Simulation summary

formula	space group	functional	formation energy [eV per atom]
Sr2HfRuO6	I4/m	r2SCAN	-2.84
AgRhS₂O₈	C2/m, #12	r2SCAN	-1.15
Y₃Gd₅O₁₂	I2₁2₁2₁, #24	r2SCAN	-3.78
samarium chromate(V) (SmCrO₄)	I4₁22, #98	r2SCAN+U	-2.78
AlScSr₂O₅	Ima2, #46	r2SCAN	-3.40
CdTbCsTe₃	Cmcm, #63	r2SCAN+rVV10	-1.31
InAg₂F₆	P4₂/mnm, #136	r2SCAN	-1.93
Ba₂As	I4/mmm, #139	r2SCAN+rVV10	-1.08
GaInS₃	P6₁, #169	r2SCAN	-0.80
AuAgP₃	C2/m, #12	r2SCAN	-0.11
NaErPO₄F	C2/m, #12	r2SCAN	-3.24
ordered Ta₁.₈Nb₀.₂O₅	I4̄, #82	r2SCAN	-3.07